Calculated properties

Q: What does DFT-PBEsol give for KCsS (#62)?
A: The mean refractive index change per unit pressure is 16.58 10⁻³ per GPa, the largest stress-optical coefficient is 7.31 per TPa, the maximum M2 (longitudinal acoustic mode) is 8.11 10⁻¹⁵ s³/kg and the Brillouin figure (n⁷p²/ρv)_max is 137.7 10⁻⁹ m² s/kg.

Task: estimate the r²SCAN+rVV10 result for antifluorite Na2Te.
Answer: mean refractive index change per unit pressure 5.20 10⁻³ per GPa, largest stress-optical coefficient 10.34 per TPa, maximum M2 (longitudinal acoustic mode) 1.35 10⁻¹⁵ s³/kg and Brillouin figure (n⁷p²/ρv)_max 34.0 10⁻⁹ m² s/kg

Q: What does r²SCAN+rVV10 give for Tl4ZnCl6 (Pmn21)?
A: The mean refractive index change per unit pressure is 61.93 10⁻³ per GPa, the largest stress-optical coefficient is 26.4 per TPa, the maximum M2 (longitudinal acoustic mode) is 150.6 10⁻¹⁵ s³/kg and the Brillouin figure (n⁷p²/ρv)_max is 821.2 10⁻⁹ m² s/kg.

Q: What does r²SCAN+rVV10 give for Sr2P2Se6 (#14)?
A: The mean refractive index change per unit pressure is 43.33 10⁻³ per GPa, the largest stress-optical coefficient is 27.6 per TPa, the maximum M2 (longitudinal acoustic mode) is 82.5 10⁻¹⁵ s³/kg and the Brillouin figure (n⁷p²/ρv)_max is 2079 10⁻⁹ m² s/kg.

Task: estimate the r²SCAN+rVV10 result for Ba3H2I3F (#129).
Answer: mean refractive index change per unit pressure 22.52 10⁻³ per GPa, largest stress-optical coefficient 9.8 per TPa, maximum M2 (longitudinal acoustic mode) 30 10⁻¹⁵ s³/kg and Brillouin figure (n⁷p²/ρv)_max 268.6 10⁻⁹ m² s/kg

Q: What does r²SCAN+rVV10 give for Rb3PdH3 (P4/mmm)?
A: The mean refractive index change per unit pressure is 30.44 10⁻³ per GPa, the largest stress-optical coefficient is 89.8 per TPa, the maximum M2 (longitudinal acoustic mode) is 93.06 10⁻¹⁵ s³/kg and the Brillouin figure (n⁷p²/ρv)_max is 480.9 10⁻⁹ m² s/kg.

Task: estimate the r²SCAN+rVV10 result for PtNa2O2 (#71).
Answer: mean refractive index change per unit pressure 3.35 10⁻³ per GPa, largest stress-optical coefficient 11.38 per TPa, maximum M2 (longitudinal acoustic mode) 8.73 10⁻¹⁵ s³/kg and Brillouin figure (n⁷p²/ρv)_max 147 10⁻⁹ m² s/kg

Task: estimate the r²SCAN+rVV10 result for K2GeP2 (#72).
Answer: mean refractive index change per unit pressure 10.48 10⁻³ per GPa, largest stress-optical coefficient 31.54 per TPa, maximum M2 (longitudinal acoustic mode) 20.22 10⁻¹⁵ s³/kg and Brillouin figure (n⁷p²/ρv)_max 926 10⁻⁹ m² s/kg

Task: estimate the r²SCAN+rVV10 result for Cs3OI (#194).
Answer: mean refractive index change per unit pressure 49.05 10⁻³ per GPa, largest stress-optical coefficient 15.78 per TPa, maximum M2 (longitudinal acoustic mode) 45.82 10⁻¹⁵ s³/kg and Brillouin figure (n⁷p²/ρv)_max 407 10⁻⁹ m² s/kg

Task: estimate the r²SCAN+rVV10 result for Sillén-type BaBiO2Br (Cmcm).
Answer: mean refractive index change per unit pressure 19.84 10⁻³ per GPa, largest stress-optical coefficient 14.36 per TPa, maximum M2 (longitudinal acoustic mode) 29.1 10⁻¹⁵ s³/kg and Brillouin figure (n⁷p²/ρv)_max 382.1 10⁻⁹ m² s/kg

Task: estimate the r²SCAN+rVV10 result for CsInSBr2 (Pmc21).
Answer: mean refractive index change per unit pressure 56.04 10⁻³ per GPa, largest stress-optical coefficient 20.1 per TPa, maximum M2 (longitudinal acoustic mode) 104.2 10⁻¹⁵ s³/kg and Brillouin figure (n⁷p²/ρv)_max 640.2 10⁻⁹ m² s/kg

Task: estimate the DFT-r2SCAN result for LiBaTeF (P4/nmm).
Answer: mean refractive index change per unit pressure 10.24 10⁻³ per GPa, largest stress-optical coefficient 5.37 per TPa, maximum M2 (longitudinal acoustic mode) 6.35 10⁻¹⁵ s³/kg and Brillouin figure (n⁷p²/ρv)_max 123.1 10⁻⁹ m² s/kg